Calculated properties

crystal, symmetry, system, theory, remark, E_f [eV atom⁻¹]
yttrium manganese oxide (Y₃MnO), P4/mbm, -, LAK, doubtful: it includes the strain energy of another functional's geometry, -1.3
Hf6SnBi2, P-62c, -, r2SCAN meta-GGA, -, -0.2
CoAg3Au2Sn8, Pm, -, DFT-LDA, doubtful: it includes the strain energy of another functional's geometry, -0.1
Cu-Pd-In compound CuPd₄In, Cmmm, -, DFT (PBEsol), -, -0.3
calcium nickel antimonide (CaNi₂Sb₂), I4/mmm, -, HSE06 hybrid DFT, doubtful: it includes the strain energy of another functional's geometry, -0.6
SeSn₃Te₂, R32, -, optPBE-vdW, -, -0.2
Hg₄STe₃, P-43m, -, WC, doubtful: it includes the strain energy of another functional's geometry, -0.1
Cr-Ru-Fe-Al compound CrRuFeAl, F-43m, -, PET-OMat-S (machine-learned potential), -, -0.2
cadmium tin zinc telluride (Cd₂SnZn₂Te₅), Cm, Cm order with 53% unlike pairs, rev-vdW-DF2, doubtful: it includes the strain energy of another functional's geometry, -0.3
Nb2ZrGeO8, I-42m, -, DFT (PBEsol), -, -2.6
GeRu₃Si₂Ti₃, P-6, -, rSCAN, doubtful: it includes the strain energy of another functional's geometry, -0.8
Y-Cu-Au-Al compound Y₆CuAuAl₄, I4/mmm, -, DFT (PBEsol), -, -0.5